Simulation summary

We ran GGA-PBE on tetragonal LaCuTi₂O₆ (P4/mmm) (remark: doubtful) and found that its electron band mass is 0.66 mₑ.
We ran GGA-PBE on tetragonal In₂AlN₃ (I4̄m2) and found that its electron band mass is 0.07 mₑ.
We ran GGA-PBE on MgZnSe2 (Cm) and found that its electron band mass is 0.15 mₑ.
When tetragonal Sr₂TiSnO₆ (P4/mmm) is calculated with SCAN (remark: doubtful), the electron band mass is 0.70 mₑ.
We ran GGA-PBE on SrSnS3 (Pnma) (+4.5% uniaxial strain along [100], other dimensions held) and found that its electron band mass is 0.57 mₑ.
We ran r2SCAN meta-GGA on trigonal Al₆PAs₃Sb₂ (P3m1) (at 6 gigapascals) and found that its electron band mass is 0.35 mₑ.
We ran PBE+D3(BJ) on monoclinic HfSSe (C2/m) ([010], [001] shear strain component = +2.25%) and found that its electron band mass is 0.41 mₑ.
We ran DFT-LDA on BaTiO3 (Amm2) and found that its electron band mass is 0.81 mₑ. As measured, BaTiO3 (phase not stated) has an electron mass of 10 m_e (smallest effective mass, slightly oxygen-deficient).
When gamma-germanium nitride (Fd3̄m) is calculated with GGA-PBE, the electron band mass is 0.18 mₑ.
We ran PBE+D3 on monoclinic Ga₃AlN₄ (Pm) ((001) plane strained biaxially by -3%, remaining dimensions unchanged) and found that its electron band mass is 0.23 mₑ.
We ran RPBE on cubic RbI (rubidium iodide) (Fm3̄m) (cell parameters taken from KI) and found that its electron band mass is 0.34 mₑ. When unstrained RbI (Fm-3m) is measured, the electron mass is 0.72 m_e (polaron mass, cyclotron resonance).
We ran PW91 on tetragonal Cs₂LiInCl₄ (P4mm) (cell parameters taken from Cs₂LiAgCl₄) and found that its electron band mass is 0.54 mₑ.